r2SCAN predicts that the monoclinic ordered In0.25Al0.5Ga0.25As0.75Sb0.25 (010) surface (#8) (6.2 Å thick) has a surface energy of 0.71 J/m2.
PBEsol predicts that the hexagonal CoPd (11-20) surface (#187) (5.3 Å thick) has a calculated band gap of 0.00 eV. When bulk Pd0.5Co0.5 (alloy) is measured, the band gap is 0 eV (metallic, no gap).
Stillinger-Weber (force field) predicts that monoclinic Zn4CdHgS6 (#6) has a volume of 21.5 Å³/atom.
vdW-DF-C09 gives the neutral point defect v_Zn (site 1 of 3) in monoclinic ordered Mg0.2Hg0.2Zn0.6S (#8) (30 atoms/cell) (remark: doubtful: the moment doesn't fit the electron count, so bands are partly filled on this k-mesh) a net spin moment of the cell of 0.971 μB and a largest spin moment on one atom of 0.201 μB.